Simulation summary

According to MACE-MPA-0+D3(BJ) (machine-learned potential), rhombohedral Ga₅BN₆ (R3, #146) has a lowest optical phonon at the zone centre (negative if imaginary) of 143.7 cm⁻¹.
According to PET-OMat-S (machine-learned potential), ScGaN2 (P3m1) has a lowest optical phonon at the zone centre (negative if imaginary) of 140.5 cm⁻¹.
According to PET-OMat-S (machine-learned potential), orthorhombic MnFe₃ (Pmm2, #25) has a lowest optical phonon at the zone centre (negative if imaginary) of 159.6 cm⁻¹.
According to PET-MAD-S 1.6 (machine-learned potential), Pb3Mg3S2Se4 (P4mm) has a lowest optical phonon at the zone centre (negative if imaginary) of -126.4 cm⁻¹.